First-principles data

monoclinic HfO2 (-111) surface after fluorination (18.3 × 10¹⁴ F atoms/cm²), surface Hf atom (bonded to 3 O and 4 F, and to O of the adsorbate; 2.2 Å below the adsorbate-free surface's top heavy atom) beside intact adsorbed W(CO)6, coverage 0.76 per nm² by r2SCAN ΔSCF on r2SCAN+rVV10 geometries (remark: its lab check passed, but had no case like this; the surface is metastable, as it has a lower form; its calibration, in a metal, may not carry over; a bond of the surface opens; less sure, as electrons probably drifted into a level that the hole pulls down; less sure for a transition metal in a compound) → E_B(Hf 4f7/2) (adsorbate-free surface E_vac = 0, calibrated to one experimental line) 24.70 eV